Calculated properties

formula	space group	case	functional	result	experiment
Cs2KBi2Cl9	P321	-	hybrid DFT (HSE06)	computed electronic band gap 4.1 eV	-
Au6RhMg2	C2/m	-	DFT (r2SCAN)	electronic density of states at the Fermi level N(EF) 0.35 per eV per atom	-
Ac3CeCs3Se8	R-3m	-	r²SCAN+rVV10	formation energy per atom -2.0 eV atom⁻¹	-
rock-salt MnO	Fm-3m	-	GW (G0W0 from r²SCAN)	computed min. direct gap 3.25 eV; computed Eg (with SOC) 2.76 eV; quasiparticle weight at the valence band maximum 0.73; quasiparticle renormalization factor Z at the CBM 0.80	band gap 3.7 eV
IrCoTa	P63/mmc	193Ir Mössbauer spectrum	DFT (r2SCAN)	Ir isomer shift relative to Ir metal 0.95 mm/s	-
CsC3ON3	P21/c	-	DFT (r2SCAN)	minimum carbon–nitrogen bond distance d_min 1.16 angstrom; minimum oxygen–nitrogen bond distance d_min 1.25 angstrom; minimum cesium–oxygen bond distance d_min 3.08 angstrom	-
Ta4ZrHf	F-43m	-	DFT (r2SCAN)	total DOS at the Fermi energy calculated with SOC 1.94 per eV per atom; cohesive energy including spin-orbit coupling 6.85 eV atom⁻¹	-
PtZnF5	C2/c	-	DFT (r2SCAN)	ΔE to next VB (same spin) 0.64 eV	-